Calculated properties

compound  symmetry  system  method  minimum optical phonon frequency ω_min at the Γ point (imaginary modes negative) [1/cm]
Ga5As4Sb  I-4m2  on the lattice of In5As4Sb  PET-MAD-S 1.6 (machine-learned potential)  51.85
L10 AuCu  P4/mmm, tetragonal  +1% uniaxial strain along [110]  rVV10+SOC  137.3